gas-phase reaction SeH(OEt) → Se + EtOH
functional: ωB97M(2)//PBE0-D3(BJ)
remark: not checked against measurements
ΔH_rxn at 298 K: 100.4 kJ mol⁻¹

fluorinated monoclinic ZrO2(-111), with 18.0 F per nm², etch step *ZrF5 + HF(g) → *ZrF5-F + H (on 1 O) (HF splitting its H-F bond), lateral cell size: 1.33 nm²
functional: rev-vdW-DF2//r²SCAN+rVV10
remark: not checked against measurements; the surface is metastable, as it has a lower form
pre-reaction adsorption energy (negative = favorable): -0.62 eV